We ran DD-PBE0 on HSE06 geometries on Nb on Hf's site next to interstitial N in monoclinic HfO2 [P21/c] (charge +1, spin 1/2, about C1 symmetry, nucleus: N with 1 O at 1.33 Å, 1 Nb at 2.09 Å and 2 Hf at 2.21 to 2.46 Å, part of the defect and with the most spin) (remark: this charge is never the stable one) and found that its isotropic ¹⁴N hyperfine coupling a is 16.5 MHz, its axial ¹⁴N hyperfine coupling b (A∥ = a + 2b) is 29.2 MHz and its net spin on the atom (in its Voronoi cell) is 0.547 electrons.
We ran LAK on r²SCAN geometries on ZnSe (F-43m) with P on 6.25% of the Se sites (1.4×10²¹ cm⁻³) (periodic array of neutral dopants, at the undoped r2SCAN lattice, no spin-orbit coupling) (remark: not checked against measurements) and found that its shift of the valence band edge on doping (aligned at the host's cores) is 0.206 eV, its spectral weight kept by the valence band edge is 89 %, its share of the valence band edge on P is 12 %, its shift of the conduction band edge on doping (aligned at the host's cores) is 0.153 eV, its spectral weight kept by the conduction band edge is 99 % and its share of the conduction band edge on P is 2.9 %.
We ran r²SCAN+rVV10 on the band of the C-H stretch of CH bonded to two C and Hf (10 modes per cell) at the reacting site after the step O-H* + HfCp2Me2 → O-Hf(C5H5)2Me* + CH4 on hydroxylated α-cristobalite SiO₂(101) (single silanols, 4.9 OH/nm²) (slab model with a cell area of 1.6 nm²) (remark: the product may have lower forms) and found that its mean length of the stretching bonds is 1.081 Å and its Cartesian force constant between the bond's two atoms (along the bond) is 33.7 eV/Å².
When a Zn atom (bonded to 4 O; 3.41 Å from the defect) at interstitial H (charge -1; as H on metal; nearest metals In at 1.8 Å, In at 1.9 Å, Zn at 2.9 Å, Zn at 3.0 Å and Zn at 3.2 Å) in non-crystalline In-Zn oxide of metal composition In:Zn = 1:1 is calculated with r2SCAN (remark: not checked against measurements; a learned potential made the glass; usually not the lowest form at this charge; without the cell's charged background, about 0.2 eV higher per unit of positive charge; with the core hole its sign may differ), the initial-state Zn 1s binding-energy shift (relative to its element's mean in the defect-free film) is 0.14 eV and the initial-state Zn 1s binding-energy shift (relative to the same atom without the defect) is 0.02 eV.
We ran spin-polarized r²SCAN+rVV10 on geometries relaxed without spin on the TiN/o-HfO₂/TiN stack in short circuit ((001)-oriented Pca2_1 film, Ti-terminated (111) electrodes) (8 cation planes thick, rock-salt TiN strained to fit the film, abrupt single-domain model, polarization counted from cubic fluorite, polarized from bottom to top, with one O moved from the film's outermost layer into the electrode at the bottom interface, one per 79 Å², neutral cell) (remark: the same calculation in r2SCAN+rVV10 missed its lab check; an electrode reconstructed; the defect may be spread over several sites; includes a slide or shear of the stack) and found that its energy to move that O into the electrode is 0.60 eV.
We ran HSE06 on nickel substituting for lanthanum in hexagonal lanthanum(III) oxide [No. 164] (charge +1, spin 2, about Cs symmetry, nucleus: O with 1 Ni at 1.93 Å and 3 La at 2.35 Å, 1.93 Å from the atom with the most spin) (remark: a lower, rearranged state exists) and found that its principal ¹⁷O hyperfine value (smallest in size) is -6.99 MHz, its principal ¹⁷O hyperfine value (middle in size) is -7.03 MHz, its principal ¹⁷O hyperfine value (largest in size) is -25.7 MHz and its core-polarization part of the isotropic ¹⁷O hyperfine coupling is 5.92 MHz.
We ran HSE06 on r²SCAN geometries on N on Si's site at the C core of the Frank partial of vacancy type in SiC [P63mc] (4H polytype, Burgers vector 1/4[0001], line along ⟨11-20⟩, fault plane (0001), lowest core structure found, one defect per 12.3 Å of line) (remark: the same calculation in r2SCAN missed its lab check in Si; the clean core has a lower form, which was corrected for) and found that its binding energy to the dislocation (positive if they attract, Fermi level 0.74 eV above the valence band) is 3.81 eV and its binding energy to the dislocation (positive if they attract, Fermi level 2.27 eV above the valence band) is 3.89 eV.
When the elementary step *Ir(CH₃C(O)CHC(CH₂)O)(acac) → *Ir(acac) + *CH₃C(O)CHC(CH₂)O over Ir(100) (acac: acetylacetonate) is calculated with rev-vdW-DF2 (remark: the barrier may be far too high, as the path may not begin at the reactant's lowest pose), the Ir-O distance in the transition state (breaking bond) is 2.97 Å, the magnitude of the transition state's imaginary frequency (rigid slab) is 87 cm-1, the net Bader charge on the adsorbate in the transition state is -0.39 e and the zero-point correction to the forward barrier is 0.01 eV.
When the reaction Ti(NMe2)4 → Ti(NMe2)3* + NMe2* (dissociative adsorption) on bare GaAs(110) (1.35 nm² cell) is calculated with r²SCAN+rVV10 (remark: not checked against measurements), the adsorption energy before reaction (negative if bound) is -1.60 eV and the reaction energy (from the separated reactants to the product) is -1.36 eV.
We ran r2SCAN on 3C-SiC (F-43m) with Cd on 3.12% of the Si sites (1.5×10²¹ cm⁻³) (periodic array of neutral dopants, at the undoped r2SCAN lattice, no spin-orbit coupling) (remark: not checked against measurements; the valence band edge is ill-defined) and found that its computed mean energy of the majority-spin impurity band in the gap (above the valence band edge) is 0.14 eV, its computed bottom of the majority-spin impurity band in the gap (above the valence band edge) is 0.03 eV, its computed top of the majority-spin impurity band in the gap (above the valence band edge) is 0.26 eV, its filling of the majority-spin impurity band in the gap is 100 %, its share on Cd of the majority-spin impurity band in the gap is 14 % and its share on Cd's neighbors of the majority-spin impurity band in the gap is 33 %.
We ran LAK on r²SCAN geometries on crystalline germanium (Fd-3m) doped to 1.4×10²¹ cm⁻³ with substitutional zinc (3.12 atomic percent) (non-SOC calculation, ordered array of neutral impurities, host at its undoped r2SCAN lattice constants, conduction band edge defined at L) (remark: not checked against measurements) and found that its number of free holes per dopant is 2.
We ran r2SCAN on Ir on Ta's site in amorphous Ta50N32O18 (mean over sites) (remark: not checked against measurements; a learned potential made the glass; only 2 sites gave a value; sites were chosen for an easy hop of the host's atom) and found that its binding energy to a neighbouring Ta vacancy (positive if they attract) is -0.26 eV.